DFT results

At the HSE level, a (110) slab of IrNi3 [P4/mmm] (5.5 Å thick) (remark: doubtful: the cells may be in different spin or electronic states, so their differences needn't come from the stated change) shows a work function of 4.55 eV.
According to LDA, a (100) slab of Hf4Fe [I4/m] (3.8 Å thick) has a work function of 3.45 eV.
According to r²SCAN, the (001) surface of MgPd2As [Pnma] (5.6 Å film) has a work function of 4.52 eV.
At the r²SCAN+rVV10 level, a (11-20) slab of Ni3C [P6_322] (6.8 Å thick) shows a work function of 4.64 eV.
According to GGA-PBEsol, a (10-10) slab of Nb4V2C3 [P31m] (13.7 Å thick) has a work function of 3.51 eV.
At the HSE level, the (110) surface of La3Ag4Sn2Ge2 [C2/m] (12.9 Å film) shows a work function of 3.56 eV.
According to r²SCAN, a (001) slab of BiMnO3 [Pnma] (8.1 Å thick) has a work function of 4.52 eV.
According to r²SCAN, a (001) slab of RhAu8 [I4/mmm] (8.1 Å thick) has a work function of 5.24 eV.
According to GGA-PBEsol, a (11-20) slab of LaNi2In [R-3m] (8.8 Å thick) has a work function of 3.76 eV.
At the vdW-DF2 level, a (11-20) slab of FeCo2Ni2 [R3m] (7.4 Å thick) shows a work function of 4.71 eV.
At the HSE level, a (100) slab of Pt4Zn3Ga [I4/mmm] (4.0 Å thick) shows a work function of 4.79 eV.
According to HSE, a (11-20) slab of Sc4PtNi2Au [R-3m] (11.4 Å thick) has a work function of 3.51 eV.